ordered Hg0.25Cd0.75Se (P-43m, #215) | r2SCAN+rVV10 | density: 6.20 g/cc | ΔE vs. competing phases: 9 meV/atom | cohesive energy: 2.53 eV per atom
SmPt4Al6 (P-6m2), (10-10) surface | r2SCAN | surface energy per unit area: 1.50 J m⁻²
Ta2FeAl3 (P63/mmc, #194) | r2SCAN | heat of formation: -0.37 eV per atom
calcium orthoplumbate (Pbam, #55), (111) surface plane | band alignment in G0W0 (on r2SCAN's bands) | IP (G0W0): 6.36 eV | EA (G0W0, most stable surface): 3.20 eV
Er2ZnGe3 (Pnma, #62) | r2SCAN | heat of formation: -0.71 eV per atom
Mg3CdS4 (I-42m) | HSE06 | calculated Eg (direct): 3.86 eV
La32PN31 (P4mm, #99) | r2SCANh | magnetic moment per atom: 0.00 μB per atom
TmSb15Br48 (Cm), (001) surface | r2SCAN+rVV10 | surface energy per unit area: 0.14 J m⁻²
Zr4CN3 (R-3m, #166) | r2SCAN | calculated bandgap: 0.00 eV
Sc2VAl3 (R-3m) | r2SCAN | heat of formation: -0.47 eV per atom
La2Te2S (Pnma, #62) | r2SCAN+rVV10 | Eb (hydrogenic donor): 25.1 meV | hydrogenic donor radius: 14.0 angstrom | static dielectric constant for point-charge screening: 20.3
CdBeSe2 (Pna21, #33) | the study of doping limits (r2SCAN, against HSE06's band edges) | EC − EF at the n-type doping limit: 0.216 eV | p-type Fermi-level pinning energy above the valence-band maximum: -0.39 eV